DFT results

## Cl2 F1 Sn1 (I4/mmm)
DFT (PBEsol) results
V/N: 29.1 A^3/atom

## Cd1 P4 Se1 Tl4 (R3m)
DFT (PBEsol) results
V/N: 27.4 A^3/atom

## ordered LiAl₀.₅Ga₀.₅S₀.₅Se₁.₅ (P1)
DFT (PBEsol) results
V/N: 22.1 A^3/atom

## Mg1 S6 Se1 Zn6 (R3m), under biaxial strain of -2% in the (0001) plane
DFT (PBEsol) results
V/N: 19.6 A^3/atom